Calculated properties

cubic PtSn2(111)/fcc Ag(111) stack / r2SCAN+rVV10 / interface separation energy 1.50 J m-2 / minimum atom–atom distance between film and substrate 2.68 Å / contact potential difference Φ(film) − Φ(substrate) -0.220 eV
tetragonal Cu2ZnGeS4(001)/Ruddlesden-Popper Ca3Ti2O7(110) stack, coincidence cell 2 / r2SCAN+rVV10 / interface separation energy 0.713 J m-2 / minimum atom–atom distance between film and substrate 1.96 Å / dipole potential step across the interface 0.955 eV
bilayer with SnS on top of PbFI / r2SCAN+rVV10 / binding energy Eb 13.1 meV Å⁻² / interlayer spacing 3.60 Å / interlayer dipole step 0.141 eV
P42/mnm TiO2(110) on Ibam Ba2ZnBi2(110) / r2SCAN+rVV10 / interface separation energy 0.865 J m-2 / minimum atom–atom distance between film and substrate 2.56 Å / dipole potential step across the interface 2.39 eV
WC-type MoP(10-10)/triclinic HfZrO4(001) [baddeleyite (001)] stack, coincidence cell 2 / r2SCAN+rVV10 (remark: this method failed a lab check: work of separation) / interface separation energy 1.05 J m-2
α-Bi2Ti4O11(201)/cubic Si(111) stack / r2SCAN+rVV10 / minimum atom–atom distance between film and substrate 1.66 Å
cubic LaPd3(111)/4H SiC(10-10) stack / r2SCAN+rVV10 (remark: this method failed a lab check: work of separation) / interface separation energy 2.85 J m-2
P42/nmc ZrO2(100) on I41/amd TiO2(112) / r2SCAN+rVV10 with HSE06 band edges / barrier height for holes going from the film to the substrate 0.441 eV / barrier height for electrons going from the substrate to the film 2.54 eV
ordered In0.875Ga0.125P in F-43m / HSE06 / calculated band gap including spin-orbit coupling 1.37 eV
hexagonal AuSn(10-11)/bcc W(100) stack / r2SCAN+rVV10 / interface separation energy 3.87 J m-2 / minimum atom–atom distance between film and substrate 2.79 Å / contact potential difference Φ(film) − Φ(substrate) -0.0410 eV
Ti3V2Ge3 in P63/mcm / PBEsol / volume per atom 14.7 Å³/atom
cubic Ge(100) on tetragonal Ca2ZnN2(001) / r2SCAN+rVV10 with HSE06 band edges / barrier height for holes going from the film to the substrate 0.543 eV / barrier height for electrons going from the substrate to the film -0.385 eV
orthorhombic La2TiO5(100)/cubic SiGe(110) stack, coincidence cell 2 / r2SCAN+rVV10 / interface separation energy 2.19 J m-2 / minimum atom–atom distance between film and substrate 1.69 Å / dipole potential step across the interface -2.79 eV
fcc Cu(100)/rhombohedral LaCuO2(01-12) stack, coincidence cell 2 / r2SCAN+rVV10 / minimum atom–atom distance between film and substrate 2.06 Å / dipole potential step across the interface 1.78 eV
P-3m1 NiTe2(0001) on Cmcm BaZnOS(001) / r2SCAN+rVV10 / minimum atom–atom distance between film and substrate 3.38 Å / dipole potential step across the interface 0.609 eV
P4/mmm FePt(101) on Fm-3m Rb2S(111) / r2SCAN+rVV10 / minimum atom–atom distance between film and substrate 2.43 Å / dipole potential step across the interface 4.15 eV